At the r2SCAN with spin–orbit coupling level, holes in BeSnN2 (Pna21) shows a Seebeck coefficient at 600 K (doping 1e+18 per cm³) of 649 μV/K, a Seebeck coefficient at 600 K (doping 1e+19 per cm³) of 452 μV/K, a Seebeck coefficient at 600 K (doping 1e+20 per cm³) of 268 μV/K and a Seebeck coefficient at 600 K (doping 1e+21 per cm³) of 131 μV/K. At the HSE06 with spin–orbit coupling level, electrons in CaYBiSe4 (P2/m) shows a Seebeck coefficient at 600 K (doping 1e+18 per cm³) of -570 μV/K, a Seebeck coefficient at 600 K (doping 1e+19 per cm³) of -372 μV/K, a Seebeck coefficient at 600 K (doping 1e+20 per cm³) of -182 μV/K and a Seebeck coefficient at 600 K (doping 1e+21 per cm³) of -57 μV/K. According to r2SCAN with spin–orbit coupling, holes in Cd(CH4N2S)2(SCN)2·2H2O (P-1) (remark: The holes are so heavy that they may hop rather than move in bands, which the calculation assumes) has a Seebeck coefficient at 600 K (doping 1e+18 per cm³) of 733 μV/K, a Seebeck coefficient at 600 K (doping 1e+19 per cm³) of 534 μV/K, a Seebeck coefficient at 600 K (doping 1e+20 per cm³) of 335 μV/K and a Seebeck coefficient at 600 K (doping 1e+21 per cm³) of 129 μV/K. At the HSE06 with spin–orbit coupling level, electrons in Li3NbO4 (Pmn21) (remark: The electrons are so heavy that they may hop rather than move in bands, which the calculation assumes) shows a Seebeck coefficient at 600 K (doping 1e+18 per cm³) of -811 μV/K, a Seebeck coefficient at 600 K (doping 1e+19 per cm³) of -612 μV/K, a Seebeck coefficient at 600 K (doping 1e+20 per cm³) of -414 μV/K and a Seebeck coefficient at 600 K (doping 1e+21 per cm³) of -220 μV/K. According to r2SCAN with spin–orbit coupling, holes in Zr2N2S (P63/mmc) (remark: The undoped crystal's own electrons and holes change the coefficient by 10 μV/K or more up to 10¹⁸ per cm³ at 900 K, and the second set's often at heavier doping and lower temperature too. Those values hang on the gap, and on giving electrons and holes the same relaxation time. r2SCAN usually makes a gap too narrow. HSE06 gives these bands a gap of 1.43 eV) has a Seebeck coefficient at 600 K (doping 1e+18 per cm³) of 490 μV/K, a Seebeck coefficient at 600 K (doping 1e+19 per cm³) of 294 μV/K and a Seebeck coefficient at 600 K (doping 1e+20 per cm³) of 118 μV/K. According to r2SCAN with spin–orbit coupling, hole-type charge carriers in HoPtSb (No. 216) (remark: The undoped crystal's own electrons and holes change the coefficient by 10 μV/K or more up to 10¹⁹ per cm³ at 600 K and up to 10¹⁹ at 900 K, and the second set's often at heavier doping and lower temperature too. Those values hang on the gap, and on giving electrons and holes the same relaxation time. In the DFT code and without spin-orbit coupling, HSE06 gives these bands a gap of 0.74 eV) has a Seebeck coefficient at 600 K (doping 1e+18 per cm³) of 99 μV/K, a Seebeck coefficient at 600 K (doping 1e+19 per cm³) of 246 μV/K and a Seebeck coefficient at 600 K (doping 1e+20 per cm³) of 108 μV/K. According to r2SCAN with spin–orbit coupling, holes in LaCuW2O8 (P-1) (remark: The undoped crystal's own electrons and holes change the coefficient by 10 μV/K or more up to 10¹⁸ per cm³ at 900 K, and the second set's often at heavier doping and lower temperature too. Those values hang on the gap, and on giving electrons and holes the same relaxation time. r2SCAN usually makes a gap too narrow. HSE06 gives these bands a gap of 2.64 eV) has a Seebeck coefficient at 600 K (doping 1e+18 per cm³) of 754 μV/K, a Seebeck coefficient at 600 K (doping 1e+19 per cm³) of 556 μV/K, a Seebeck coefficient at 600 K (doping 1e+20 per cm³) of 358 μV/K and a Seebeck coefficient at 600 K (doping 1e+21 per cm³) of 160 μV/K. According to r2SCAN with spin–orbit coupling, electrons in Ba5Sn3 (I4/mcm) (remark: The undoped crystal's own electrons and holes change the coefficient by 10 μV/K or more up to 10²⁰ per cm³ at 300 K, up to 10²¹ at 600 K and up to 10²¹ at 900 K, and the second set's often at heavier doping and lower temperature too. Those values, of which some even have their sign reversed, hang on the overlap, and on giving electrons and holes the same relaxation time. r2SCAN can close a real gap. HSE06 gives these bands no gap) has a Seebeck coefficient at 600 K (doping 1e+18 per cm³) of 36 μV/K, a Seebeck coefficient at 600 K (doping 1e+19 per cm³) of 35 μV/K, a Seebeck coefficient at 600 K (doping 1e+20 per cm³) of 24 μV/K and a Seebeck coefficient at 600 K (doping 1e+21 per cm³) of -52 μV/K. At the HSE06 with spin–orbit coupling level, electron transport in Bi₄I₂Ru (No. 87) shows a Seebeck coefficient at 600 K (doping 1e+18 per cm³) of -611 μV/K, a Seebeck coefficient at 600 K (doping 1e+19 per cm³) of -418 μV/K, a Seebeck coefficient at 600 K (doping 1e+20 per cm³) of -230 μV/K and a Seebeck coefficient at 600 K (doping 1e+21 per cm³) of -65 μV/K. According to r2SCAN with spin–orbit coupling, electron transport in As₂Hf (No. 62) (remark: The undoped crystal's own electrons and holes change the coefficient by 10 μV/K or more up to 10²¹ per cm³ at 300 K, up to 10²¹ at 600 K and up to 10²¹ at 900 K, and the second set's often at heavier doping and lower temperature too. Those values hang on the overlap, and on giving electrons and holes the same relaxation time. r2SCAN can close a real gap) has a Seebeck coefficient at 600 K (doping 1e+18 per cm³) of -12 μV/K, a Seebeck coefficient at 600 K (doping 1e+19 per cm³) of -13 μV/K, a Seebeck coefficient at 600 K (doping 1e+20 per cm³) of -19 μV/K and a Seebeck coefficient at 600 K (doping 1e+21 per cm³) of -37 μV/K. According to r2SCAN with spin–orbit coupling, hole-type charge carriers in C₂O₆Ti (No. 14) has a Seebeck coefficient at 600 K (doping 1e+18 per cm³) of 787 μV/K, a Seebeck coefficient at 600 K (doping 1e+19 per cm³) of 589 μV/K, a Seebeck coefficient at 600 K (doping 1e+20 per cm³) of 393 μV/K and a Seebeck coefficient at 600 K (doping 1e+21 per cm³) of 209 μV/K. According to r2SCAN with spin–orbit coupling, electron transport in InSbSe₃ (No. 36) (remark: The undoped crystal's own electrons and holes change the coefficient by 10 μV/K or more up to 10¹⁸ per cm³ at 600 K and up to 10¹⁹ at 900 K, and the second set's often at heavier doping and lower temperature too. Those values hang on the gap, and on giving electrons and holes the same relaxation time. r2SCAN usually makes a gap too narrow. HSE06 gives these bands a gap of 0.58 eV) has a Seebeck coefficient at 600 K (doping 1e+18 per cm³) of -300 μV/K, a Seebeck coefficient at 600 K (doping 1e+19 per cm³) of -276 μV/K, a Seebeck coefficient at 600 K (doping 1e+20 per cm³) of -130 μV/K and a Seebeck coefficient at 600 K (doping 1e+21 per cm³) of -78 μV/K. At the HSE06 with spin–orbit coupling level, electrons in Ga3AlN4 (P-43m) shows a Seebeck coefficient at 600 K (doping 1e+18 per cm³) of -399 μV/K, a Seebeck coefficient at 600 K (doping 1e+19 per cm³) of -210 μV/K and a Seebeck coefficient at 600 K (doping 1e+20 per cm³) of -69 μV/K. According to HSE06 with spin–orbit coupling, electron transport in LaMg₃Sb₃ (No. 148) has a Seebeck coefficient at 600 K (doping 1e+18 per cm³) of -675 μV/K, a Seebeck coefficient at 600 K (doping 1e+19 per cm³) of -477 μV/K, a Seebeck coefficient at 600 K (doping 1e+20 per cm³) of -280 μV/K and a Seebeck coefficient at 600 K (doping 1e+21 per cm³) of -88 μV/K. According to r2SCAN with spin–orbit coupling, hole-type charge carriers in F₂Zn (No. 60) has a Seebeck coefficient at 600 K (doping 1e+18 per cm³) of 916 μV/K, a Seebeck coefficient at 600 K (doping 1e+19 per cm³) of 717 μV/K, a Seebeck coefficient at 600 K (doping 1e+20 per cm³) of 519 μV/K and a Seebeck coefficient at 600 K (doping 1e+21 per cm³) of 321 μV/K. At the HSE06 with spin–orbit coupling level, electron transport in O₄Rb₄Sn (No. 2) shows a Seebeck coefficient at 600 K (doping 1e+18 per cm³) of -470 μV/K, a Seebeck coefficient at 600 K (doping 1e+19 per cm³) of -276 μV/K and a Seebeck coefficient at 600 K (doping 1e+20 per cm³) of -109 μV/K.